First-principles data

[r²SCAN+rVV10] NaLiHfBr6 (#163): energy separation between the two highest valence bands = 0.00 eV
[r²SCAN+rVV10] KBiCl4 (#15): main component Vzz of the EFG tensor at K = 0.95 ×10²¹ V/m², asymmetry parameter η of the K EFG tensor = 0.91, absolute value of eQV_zz/h at the potassium nucleus = 1.38 MHz, highest pure quadrupole resonance frequency of potassium = 0.779 MHz, main component Vzz of the EFG tensor at Bi = 7.49 ×10²¹ V/m², asymmetry parameter η of the Bi EFG tensor = 0.53
[r²SCAN+rVV10] Cs2CoNbS4 (#2): spin splitting between the valence band edges = 0.76 eV, E_CBM(opposite spin) − E_CBM = 0.45 eV
[r²SCAN] K2Mg3H8 (C2/m): calculated electronic band gap = 3.85 eV
[r²SCAN] Ag5BS4 (#59): average Bader volume of Ag = 19.1 Å3, average Bader volume of B = 3.8 Å3, average Bader volume of S = 21.4 Å3
[r²SCAN] Ir2Zn5 (#15): optical absorption per unit volume of a small spherical particle in water between 400 and 700 nm = 17 μm²/μm³, optical absorption per unit volume of a small spherical particle in water between 700 and 1350 nm = 4.9 μm²/μm³
[r²SCAN] AgAu5Al4 (#71): mean imaginary part of the interband dielectric function from 800 to 2500 nm = 47
[r²SCAN] Mn3Co20B6 (#225): heat of formation = -0.13 eV per atom